MACE-MPA-0 (machine-learned potential) gives Mo1 Nb1 [Cmmm, no. 65] ((001) biaxial strain, ε = -2%) a volume of 16 Å³ per atom. DFT-PBE gives TiMnN [I-4m2] a volume of 12 Å³ per atom. DFT-PBEsol gives F2 Nb1 S1 [P4/mmm, no. 123] a volume of 19 Å³ per atom. SevenNet-l3i5 (machine-learned potential) gives N5 Nb2 Ta2 Ti1 [C2/m, no. 12] ((001) biaxial strain, ε = +0.5%) a volume of 11 Å³ per atom. DFT-PBE gives Al2 In1 N7 Sc4 [I4mm, no. 107] a volume of 11 Å³ per atom. MEAM (force field) predicts that CoPd [R-3m] (-0.5% uniaxial strain along [0001]) has a volume of 13 Å³ per atom. PET-OMAD-S+D3(BJ) (machine-learned potential) predicts that Mo1 S2 Se2 W1 [P-6m2, no. 187] ((0001) biaxial strain, ε = +3%) has a volume of 18 Å³ per atom. DFT-PBEsol gives Ru3Sb4 [C2/m] a volume of 20 Å³ per atom.